At the HSE level, Co substituting for Ru in OsRuP4 (space group P2/m) (1 in 8) shows a unit cell dimension a of 5.074 angstrom, a b of 2.888 angstrom, a cell length c of 5.871 angstrom, a ⟨d_NN⟩ (dopant site, 6-fold coordination) of 2.301 angstrom and a ΔV/V (per-atom volumes) of -0.470 %. At the r²SCAN level, Ti2S3 (space group R-3) shows a density of states within about 0.4 eV of the Fermi energy of 0.601 states/eV per atom. At the r²SCAN level, the (001) surface of MoNi2 (space group I4/mmm) (21.5 Å film) shows a specific surface energy of 2.37 J m-2. According to r²SCAN, an ordered W0.5Mo0.5Si(110) slab (space group P4mm) (film 11.2 angstroms in thickness) has a nearest-neighbor distance averaged over all atoms of 2.556 angstrom, a distance between the top and bottom atomic planes of the slab of 9.173 angstrom and a shortest interatomic distance of 2.520 angstrom. According to GGA-PBEsol, a neutral Ni vacancy (site 3 of 4) in Mn2Ni9Sb (space group P4/mmm) (48-atom cell, from the pure elements) has a formation energy of 2.14 eV. According to PBEsol+SOC, MnAl10Au2 (space group P1) (close dopant pair) has a density of states within about 0.4 eV of the Fermi energy of 0.467 states/eV per atom, a total magnetization of the cell of 1.489 μB, a largest single-site spin moment (m_max) of 1.498 μB and a maximum absolute site-resolved orbital moment m_orb of 0.021 μB. At the SOGGA level, a silicon dopant on a gallium site in a sheet of InGaSSe (site fraction 1/9) shows a computed widest DOS gap near the Fermi level E_F of 1.135 eV and a computed energy of the lowest unoccupied state relative to the highest occupied state of 0.000 eV. As measured, undoped C (diamond, Fd-3m) has a band gap of 5.4 eV (300 K). At the rVV10 level, substitutional sulfur in 3R graphite (C) (site fraction 1/50) shows a computed widest DOS gap near the Fermi level E_F of 0.336 eV and a computed energy of the lowest unoccupied state relative to the highest occupied state of 0.336 eV. At the DFT-LDA level, a neutral lanthanum vacancy in MgLaNi4 (space group F-43m) (24 atoms/cell) shows a density of states within about 0.4 eV of the Fermi energy of 1.007 states/eV per atom. At the PET-OMAD-S (machine-learned potential) level, a ZnIn8(100) slab (space group I4/mmm) (film 9.9 angstroms in thickness) shows a specific surface energy of 0.47 J m-2. According to HSE, Sr2Pd4SnGe3 (space group P-4m2) has a density of states within about 0.4 eV of the Fermi energy of 0.396 states/eV per atom. At the HSE level, YSeO3F (space group P21/c) shows a computed widest DOS gap near the Fermi level E_F of 5.904 eV and a computed energy of the lowest unoccupied state relative to the highest occupied state of 5.904 eV. At the r2SCAN+D3(BJ) level, ScNb2Al (space group P4/mmm) shows a density of states within about 0.4 eV of the Fermi energy of 0.794 states/eV per atom. At the r2SCAN+SOC level, Ru2Cu3Pt5Al4 (space group Amm2) (remark: doubtful: it includes the strain energy of another functional's geometry) shows a heat of formation of -0.28 eV/atom. According to MACE-MPA-0 (machine-learned potential), an ordered Cd0.5Zn0.5O(110) slab (space group Cmc21) (film 9.1 angstroms in thickness) (remark: doubtful: the cells may differ in a second way, such as a distortion that only some of them made, so their differences needn't come from the stated change) has a specific surface energy of 0.65 J m-2. According to MACE-MPA-0 (machine-learned potential), AlVO4 (space group F-43m) has a shear modulus (VRH average) of 21.28 GPa, an isotropic Young's modulus in the Voigt–Reuss–Hill (VRH) scheme of 59.36 GPa, a second-order elastic constant C11 of 112.0 GPa, a second-order elastic constant C12 of 84.89 GPa, a second-order elastic constant C44 of 28.78 GPa and a Poisson's ratio ν_H in the Hill approximation of 0.395.